Calculated properties

Formula & Case & Functional & Work function with the adsorbate [eV] \\
\hline
bare Cu(111) surface & intact adsorbed CH2, adsorbed at an areal density of 1.14/nm² & r2SCAN on r2SCAN+rVV10 geometries & 4.67 \\